First-principles data

[r²SCAN+rVV10] Im-3m Ta(110) on R-3c LaAlO3(10-14): shortest nearest-neighbor distance across the interface = 1.98 Å, interface dipole Δ = 1.89 eV
[r²SCAN+rVV10] In(001) on Mo3Ge(100): work of separation (WoS) = 2.56 J m-2, shortest nearest-neighbor distance across the interface = 2.71 Å, interfacial contact potential = -0.133 eV
[r²SCAN+rVV10 with HSE06 band edges] Zr2InN(10-10) contact to AlGaN2(010) [wurtzite (10-10)] (remark: this method failed a lab check: a barrier's change between two metals on one substrate): n-SBH = 1.86 eV, p-SBH = 2.53 eV
[r²SCAN+rVV10 with HSE06 band edges] Er(10-11) contact to BeSe(110) (remark: this method failed a lab check: a barrier's change between two metals on one substrate; 4f levels left out): n-SBH = 1.07 eV, p-SBH = 2.26 eV
[r2SCAN] ScCu2Zn4 in I4/mmm: rigidity modulus = 53 GPa, Young modulus = 137 GPa
[r²SCAN+rVV10] hexagonal GaN(0001)B on hexagonal MoS2(0001), lattice match 2: work of separation (WoS) = 0.662 J m-2, shortest nearest-neighbor distance across the interface = 2.33 Å, interface dipole Δ = 0.327 eV
[r²SCAN+rVV10] CuAu-I ordered InGaAs2 in P-4m2, (110) surface: surface energy γ = 0.9 J m-2
[r²SCAN+rVV10 with HSE06 band edges] GaAs(110) with a Rb3AuO(110) overlayer: VBM of the film relative to the substrate = 0.627 eV, CBM of the film relative to the substrate = 0.294 eV
[r²SCAN+rVV10] P4/nmm TaMoN(001) on I41/amd Mg2NF(001): shortest nearest-neighbor distance across the interface = 2.07 Å, interface dipole Δ = 1.44 eV
[r²SCAN+rVV10 with HSE06 band edges] MoP2(010) contact to AgCu2PS4(110) (remark: this method failed a lab check: a barrier's change between two metals on one substrate): n-SBH = 1.67 eV, p-SBH = 0.823 eV
[r²SCAN+rVV10 with HSE06 band edges] rhombohedral Al2O3(01-12) with a RbCl(110) overlayer: VBM of the film relative to the substrate = -0.0754 eV, CBM of the film relative to the substrate = -1.98 eV
[r²SCAN+rVV10 with HSE06 band edges] rhombohedral BaTiO3(11-20) with a LiZnN(110) overlayer: VBM of the film relative to the substrate = 2.87 eV, CBM of the film relative to the substrate = 1.10 eV
[r²SCAN+rVV10] Al(110) on tetragonal PbTiO3(100) (remark: this method failed a lab check: work of separation): work of separation (WoS) = 1.33 J m-2
[r²SCAN+rVV10] Pt(100) on HfSiS(001): work of separation (WoS) = 2.18 J m-2, shortest nearest-neighbor distance across the interface = 2.22 Å, interfacial contact potential = 1.04 eV
[r²SCAN+rVV10] Fm-3m LaBi(100) on Cm AlGa3N4(010) [wurtzite (11-20)] (remark: this method failed a lab check: work of separation): work of separation (WoS) = 0.962 J m-2
[r²SCAN+rVV10] bilayer Pb2Bi2Se5: layer-breathing force constant per unit area (Kz) = 32.0 GPa/nm, shear-mode force constant per unit area = 17.2 GPa/nm, interlayer gap d_gap (nucleus to nucleus) = 2.75 Å
[r²SCAN+rVV10] RuSi(100) on RuAl2(111): work of separation (WoS) = 3.51 J m-2, shortest nearest-neighbor distance across the interface = 2.37 Å, interface dipole Δ = 0.462 eV
[r²SCAN+rVV10] FeP2(010) on rhombohedral Al2O3(0001): work of separation (WoS) = 0.661 J m-2, shortest nearest-neighbor distance across the interface = 2.45 Å, interface dipole Δ = 0.272 eV
[r²SCAN+rVV10] ThRh3(111) on Cr2AlC(0001): work of separation (WoS) = 4.78 J m-2, shortest nearest-neighbor distance across the interface = 2.60 Å, interfacial contact potential = -0.849 eV
[r2SCAN] C15Mn5Y12 in P-62m, No. 189: magnetic moment per atom = 0.1 μ_B/atom
[r²SCAN+rVV10] Bi(0001) on Co2FeAl(111): work of separation (WoS) = 1.78 J m-2, shortest nearest-neighbor distance across the interface = 2.62 Å, interfacial contact potential = 0.239 eV
[r²SCAN with HSE06 band edges] LaSi2/CdZnTe2(001) (remark: this method failed a lab check: a barrier's change between two contacts on one III–V crystal; this method failed a lab check: a barrier's change between two nitrides or other such compounds on Si or Ge): n-SBH = 0.363 eV, p-SBH = 1.11 eV
[r²SCAN+rVV10] La2O2S(01-11) on InSb(110): work of separation (WoS) = 0.339 J m-2, shortest nearest-neighbor distance across the interface = 2.23 Å, interface dipole Δ = -0.708 eV
[r²SCAN+rVV10 with HSE06 band edges] CoAl(110) bonded to HfO2(111) (baddeleyite structure): n-SBH = 1.74 eV
[r²SCAN+rVV10] P6422 TaSi2(0001) on R3m InSe(0001) (remark: this method failed a lab check: work of separation): work of separation (WoS) = 0.616 J m-2
[r²SCAN+rVV10] MnAs(10-10) on GaAs(100): shortest nearest-neighbor distance across the interface = 2.41 Å
[r²SCAN+rVV10 with HSE06 band edges] Cu(110) contact to InSbS3(001) (remark: this method failed a lab check: a barrier's change between two metals on one substrate): n-SBH = 0.521 eV, p-SBH = 1.63 eV
[dielectric-dependent PBE0] a-Ga0.9Hf0.1O1.55 gate dielectric on GaN (remark: a learned potential made the glass): computed energy gap of the insulator = 4.87 eV
[r²SCAN+rVV10] Pt(001) bonded to LiF(001) (rock salt structure) (remark: this method failed a lab check: a work of adhesion's change between two substrates): interfacial cleavage energy = 0.470 J m-2, work of adhesion Wad (at most 2γ_metal) = 0.470 J m-2, Young contact angle θY = 144 deg
[r²SCAN+rVV10 with HSE06 band edges] MoTe2/MoxW1−xS2 (x = 0.75) bilayer (remark: this method failed a lab check: barrier for holes): VBM of the bottom layer relative to the top layer = -1.01 eV
[r²SCAN+rVV10 with HSE06 band edges] Ti5Se4(110) contact to InGaN2(110) [wurtzite (10-10)] (remark: this method failed a lab check: a barrier's change between two metals on one substrate): n-SBH = -0.161 eV, p-SBH = 1.76 eV
[r²SCAN+rVV10] Ta2Se(001) on SnSe2(0001) (remark: this method failed a lab check: work of separation): work of separation (WoS) = 0.476 J m-2